Simulation summary

G0W0 from r²SCAN (with r²SCAN's spin-orbit coupling added) run on MgHgZn2S4 (I-42m, no. 121) finished: theoretical least direct gap by G0W0 with spin-orbit coupling = 3.05 eV, theoretical excess of the least direct gap over the band gap by G0W0 with spin-orbit coupling = 0.00 eV
r2SCAN run on YNiRh2B (P4/mmm, no. 123), (111) surface plane, non-spin-polarized finished: work function = 4.39 eV
r2SCAN run on AlSiCN (P3m1, no. 156) finished: density = 3.24 g/cm³, energy above competing phases = 38 meV/atom, cohesive energy = 6.09 eV/atom
r²SCAN+rVV10 run on rock-salt CaO (Fm-3m) finished: magnetic moment = 0.00 μB per atom